First-principles data

At the HSE06 level, Ti3MoN4 (space group Pm-3m) shows a calculated band gap of 0.0 eV.
According to r2SCAN, Na3CoO3 (space group P-1) has a calculated band gap of 1.2 eV.
According to r2SCAN+rVV10, rhombohedral K4BeP2 (space group R-3m) has a calculated band gap of 1.5 eV.
According to DD-RSH-CAM with spin-orbit coupling, orthorhombic TiGeO4 (space group Cmmm) has a calculated band gap of 3.9 eV.